First-principles data

## rock-salt SnS [Fm-3m]
DFT (PBEsol) results
bulk modulus: 64 GPa
lab value: SnS (alpha): bulk modulus 36.6 GPa

## ordered ZnSn0.25Ge0.25Si0.5N2 [P1]
PET-OMAD-S (machine-learned potential) results
bulk modulus: 177 GPa